bare Cu(111) slab, surface Cu atom (bonded to 9 Cu, and to Cd of the adsorbate; level with the adsorbate-free surface's top heavy atom; one of 3 alike) beside reacted CdMe2 (split into CH3Cd (on Cu) and CH3 (on Cu)), at a coverage of 1.14/nm² by r2SCAN+rVV10 (remark: other products may be lower) -> shortest Cu–Cu bond length 2.49 Å, longest Cu-Cu bond distance 2.54 Å, Cu–Cd bond length to the adsorbate 2.67 Å